HSE06-D3(BJ)//r2SCAN+rVV10 gives the etch step (*O)2Si(OH)2 + H2O(g) → (*O)Si(OH)3 + *OH (H2O breaking the Si-O back bond; once the site has reacted with 1 H2O) on amorphous SiO2 surface bearing 1.4 free OH groups per square nanometer (initial d(Si-O) = 1.61, 1.62, 1.63, 1.63 Å at the reacting Si, 1.63 Å bond broken, cell area 1.45 nm²) (remark: r2SCAN+rVV10 missed its lab check on barriers; a higher saddle may lie on the way; one patch of a glass that a learned potential made; one site of one small amorphous model; the surface is metastable, as it has a lower form) an activation energy from the adsorbed state of 1.45 eV, a transition-state energy relative to the separated reactants of 0.85 eV and a reverse activation energy of 1.07 eV.